clean (-111) surface of monoclinic ZrO2, recoil ejection of O from the surface, single trajectory, 16.78 eV given to the O on top of the slab (2 O-Zr bonds to the surface), directed 50° off the outward normal along a random unobstructed azimuth, 1.33 nm² lateral cell, 0 K by r²SCAN molecular dynamics -> pull-back force on O at 5.82 fs 1.35 eV/Å, pull-back force on O at 12.09 fs 4.44 eV/Å, pull-back force on O at 18.98 fs 3.08 eV/Å, pull-back force on O at 28.28 fs 1.89 eV/Å, pull-back force on O at 40.44 fs 0.73 eV/Å, pull-back force on O at 54.45 fs 0.26 eV/Å